DFT results

We ran r²SCAN on monoclinic NbYO<sub>4</sub> and found that its calculated maximum gap around the Fermi energy is 4.101 eV and its calculated energy separation between the highest filled and lowest empty states is 4.101 eV. When it is measured, the optical gap is 4.1 eV (absorbance spectrum).
We ran HSE on Zn<sub>3</sub>Mg<sub>3</sub>TeSe<sub>5</sub> (P31m, trigonal) and found that its calculated maximum gap around the Fermi energy is 2.738 eV and its calculated energy separation between the highest filled and lowest empty states is 2.738 eV.